Simulation summary

Calculations on orthorhombic RuRh3B4 (space group Pmm2, #25) with r2SCAN meta-GGA yield a formation energy of -0.39 eV per atom.
With r2SCAN+D4, we obtain for orthorhombic nitrosyl iodide (space group Pnma, #62) a net spin moment of 0.00 μ_B/atom.